Calculated properties

| Compound | Space group | Theory | Electrons per atom (filled shells, Ce 5d) | Band centre from the valence band top (filled shells, Ce 5d) [eV] | Electrons per atom (filled shells, Ce 4f) | Band centre from the valence band top (filled shells, Ce 4f) [eV] | Electrons per atom (filled shells, Zr 4d) | Band centre from the valence band top (filled shells, Zr 4d) [eV] |
|---|---|---|---|---|---|---|---|---|
| CeZr2N4 | R-3m | DFT-r2SCAN | 1.7 | -2.59 | 1.0 | -1.25 | 2.0 | -3.22 |